Computed values

rhombohedral Fe5AlSi2 (space group R-3m) by r²SCAN => mass per unit volume 7.02 g/cm³, cohesive energy 4.74 eV atom⁻¹, D(EF) 0.635 per eV per atom
monoclinic Be2SbO2 (space group P2_1/c) by r2SCAN+rVV10 => mass per unit volume 3.79 g/cm³, cohesive energy 5.50 eV atom⁻¹
tetragonal KMn4Sb3 (space group P4/mmm) by r2SCAN+rVV10 => mass per unit volume 4.98 g/cm³, ΔE vs. competing phases 22 meV atom⁻¹, cohesive energy 3.20 eV atom⁻¹
NpRhIn5 (space group P4/mmm) by r²SCAN => mass per unit volume 9.36 g/cm³, ΔE vs. competing phases -29 meV atom⁻¹, cohesive energy 3.58 eV atom⁻¹, D(EF) 0.32 per eV per atom
cubic BeMnF3 (space group Pm-3m) by r2SCAN+U => mass per unit volume 3.90 g/cm³, ΔE vs. competing phases 781 meV atom⁻¹
rhombohedral Li2CoCrO4 (space group R-3m) by r2SCAN+U => mass per unit volume 4.66 g/cm³, ΔE vs. competing phases 38 meV atom⁻¹
Fe2CoGa (space group P4/mmm) by r²SCAN => mass per unit volume 8.30 g/cm³, cohesive energy 4.36 eV atom⁻¹, D(EF) 0.433 per eV per atom
triclinic FeO2 (space group P-1) by r²SCAN => mass per unit volume 5.52 g/cm³, cohesive energy 4.67 eV atom⁻¹, D(EF) 0.21 per eV per atom
orthorhombic CsRbKTe3 (space group Amm2) by r²SCAN => mass per unit volume 3.64 g/cm³, ΔE vs. competing phases 10 meV atom⁻¹, cohesive energy 2.55 eV atom⁻¹
Cs2HgI4 (space group P21) by GGA-PBE => mass per unit volume 4.23 g/cm³, ΔE vs. competing phases -9 meV atom⁻¹, cohesive energy 2.05 eV atom⁻¹
tetragonal Rb2MnCl5 (space group P4/mmm) by r2SCAN+U+rVV10 => mass per unit volume 2.84 g/cm³, ΔE vs. competing phases 14 meV atom⁻¹
monoclinic Na2B2F7(BF4) (space group C2) by GGA-PBE => mass per unit volume 1.55 g/cm³, cohesive energy 5.01 eV atom⁻¹
tetragonal GdMg4Au4 (space group I4/mmm) by r²SCAN => mass per unit volume 10.02 g/cm³, cohesive energy 3.33 eV atom⁻¹, D(EF) 0.37 per eV per atom
Ni2SiO4 (space group Cmmm) by r2SCAN+U => mass per unit volume 5.10 g/cm³, ΔE vs. competing phases 86 meV atom⁻¹ [measured: Ni2SiO4 (olivine, Pnma): density = 4.917 g/cm³ (X-ray density)]
orthorhombic Eu2HClF2 (space group Pmn2_1) by r²SCAN => mass per unit volume 6.08 g/cm³, ΔE vs. competing phases 71 meV atom⁻¹, cohesive energy 4.50 eV atom⁻¹
NaLaTc2O6 (space group R32) by r²SCAN => mass per unit volume 6.31 g/cm³, ΔE vs. competing phases -28 meV atom⁻¹, cohesive energy 5.75 eV atom⁻¹